First-principles data

| Formula | System | Functional | Remark | Result |
|---|---|---|---|---|
| otherwise H-passivated Si(001)-(2×1) surface | band of the Ge-Cl stretch of Cl bonded to Ge (one mode per cell) at the reacting site after the step SiH3Cl(g) → SiH3* + Cl* (at the two atoms of one dimer (bare Ge and bare Ge)), 2.4 nm² cell | rev-vdW-DF2 | the product may have lower forms | mean bond length ⟨r⟩ of the stretching bonds 2.218 Å |
| amorphous SiO2 with a surface OH density of 4.1 nm⁻² | band of the antisymmetric C-H stretch of CH3 bonded to C (6 modes per cell) at the reacting site after the step O-H* + Hf(NEtMe)4 → O-Hf(NEtMe)3* + HNEtMe, 1.5 nm² cell | r²SCAN+rVV10 | one small patch, and a learned potential made the glass; the product may have lower forms | mean bond length ⟨r⟩ of the stretching bonds 1.093 Å; longitudinal Cartesian force constant between the bonded atoms 29.9 eV/Å² |